At the scalar-relativistic r2SCAN level, a single gas-phase pair of neutral B and Au atoms (lowest electronic state found) shows an energy of the second-lowest electron configuration found relative to the lowest at r = 0.6 Å of 0.98 eV and an energy of the second-lowest electron configuration found relative to the lowest at r = 0.7 Å of 0.63 eV.
At the scalar-relativistic r2SCAN level, a single gas-phase pair of neutral Ni and Xe atoms (lowest electronic state found) shows an energy of the second-lowest electron configuration found relative to the lowest at r = 0.3 Å of 0.65 eV, an energy of the second-lowest electron configuration found relative to the lowest at r = 0.4 Å of 0.92 eV, an energy of the second-lowest electron configuration found relative to the lowest at r = 0.5 Å of 0.32 eV, an energy of the second-lowest electron configuration found relative to the lowest at r = 0.6 Å of 0.15 eV, an energy of the second-lowest electron configuration found relative to the lowest at r = 0.7 Å of 0.65 eV and an energy of the second-lowest electron configuration found relative to the lowest at r = 2 Å of 0.54 eV.
According to scalar-relativistic r2SCAN, a single gas-phase pair of neutral Ge and Ba atoms (lowest electronic state found) has an energy of the second-lowest electron configuration found relative to the lowest at r = 0.3 Å of 0.19 eV, an energy of the second-lowest electron configuration found relative to the lowest at r = 0.4 Å of 0.96 eV, an energy of the second-lowest electron configuration found relative to the lowest at r = 0.45 Å of 0.69 eV, an energy of the second-lowest electron configuration found relative to the lowest at r = 0.5 Å of 0.53 eV, an energy of the second-lowest electron configuration found relative to the lowest at r = 0.6 Å of 0.59 eV and an energy of the second-lowest electron configuration found relative to the lowest at r = 0.8 Å of 0.73 eV.
At the scalar-relativistic r2SCAN level, a single gas-phase pair of neutral Co and In atoms (lowest electronic state found) shows an energy of the second-lowest electron configuration found relative to the lowest at r = 1.5 Å of 0.10 eV, an energy of the second-lowest electron configuration found relative to the lowest at r = 1.6 Å of 0.57 eV, an energy of the second-lowest electron configuration found relative to the lowest at r = 1.8 Å of 0.58 eV, an energy of the second-lowest electron configuration found relative to the lowest at r = 2 Å of 0.21 eV and an energy of the second-lowest electron configuration found relative to the lowest at r = 2.2 Å of 0.25 eV.